crystal & space group & system & theory & remark & surface formation energy [J/m²] & expt. \\
\hline
ordered Cd0.4Zn0.6Se(11-20) surface & R3m & film thickness 8.2 Å & r2SCAN+D3(BJ)-ATM & - & 0.44 & - \\
ordered Mg0.4Cd0.6Te(100) surface & Imm2 & film thickness 9.2 Å & LDA & doubtful: it includes the strain energy of another functional's geometry & 0.37 & - \\
YScIrNi & F-43m & (110) surface, 4.6 Å film & PBEsol & - & 1.26 & - \\
ZrRhAs(110) surface & F-43m & film thickness 6.4 Å & LDA & doubtful: it includes the strain energy of another functional's geometry & 2.02 & - \\
Ca2PbSnO6(010) surface & P21/c & film thickness 5.8 Å & r2SCAN & - & 1.17 & - \\
MnPt3(0001) surface & P63/mmc & film thickness 4.5 Å & r2SCAN & - & 1.59 & - \\
Ag3Cu2Al3(11-20) surface & R3m & film thickness 5.7 Å & LDA & doubtful: it includes the strain energy of another functional's geometry & 1.28 & - \\
Ag2CuZn3(010) surface & Cmmm & film thickness 12.6 Å & HSE12 & doubtful: it includes the strain energy of another functional's geometry & 1.09 & - \\
Ca2NH (calcium nitride hydride) & Fd-3m & (110) surface plane, film thickness 8.8 Å & r2SCAN & - & 1.34 & - \\
TaW2Mo2(0001) surface & R-3m & film thickness 4.6 Å & r2SCAN+SOC & - & 3.13 & - \\
ordered Hf0.5Ti0.5NiSi(11-20) surface & R3m & film thickness 9.9 Å & r2SCAN & - & 2.52 & - \\
PbSn4Se5(100) surface & C2/m & film thickness 18.3 Å & MACE-MPA-0 (machine-learned potential) & doubtful: the cells may differ in a second way, such as a distortion that only some of them made, so their differences needn't come from the stated change & 0.22 & - \\
Na (sodium) & Im-3m & (111) surface plane, film thickness 4.8 Å & WC & doubtful: it includes the strain energy of another functional's geometry & 0.25 & Na (Im-3m): mean surface energy = 0.28 J/m² \\
Ba2Au2SnAs(11-20) surface & P-6m2 & film thickness 4.6 Å & MACE-MPA-0 (machine-learned potential) & - & 0.54 & - \\
orthorhombic nickel germanide(010) surface & Pnma & film thickness 5.1 Å & PBEsol & - & 1.67 & - \\
WAlO4 & P21/c & (010) surface, 9.0 Å film & HSE06 & doubtful: it includes the strain energy of another functional's geometry & 0.92 & - \\